| Crystal | Space group | Functional | Result |
|---|---|---|---|
| RbAuCl2 | P6_3/mmc | r2SCAN+rVV10 | V/N 41.2 Å3/atom |
| CaMg2WN4 | Pmn2_1 | GW (G₀W₀@r2SCAN) | calculated band-gap energy 4.70 eV |
| La3Cu2Ag4 | C2/m | r2SCAN | ε1 at 633 nm -9.3; dielectric loss factor ε″ at 633 nm wavelength 7.3 |
| CaRh2In | P4/mmm | r2SCAN | imaginary part of the dielectric constant due to interband transitions at 3 eV 9.6; imaginary part of the dielectric constant due to interband transitions at 5 eV 8.2 |